With RPBE on r²SCAN+rVV10 geometries, we obtain for one Sb atom on free-standing monolayer 1T-PtSe2 with two Se vacancies, one in each face and as close as they can be (remark: not checked against measurements; leaving the opening costs more) a barrier to pass through the sheet from where it lands of 1.59 eV.